Simulation summary

According to DFT (r2SCAN), B2P2O7F2 (P-3) has a bulk modulus B of 31 GPa.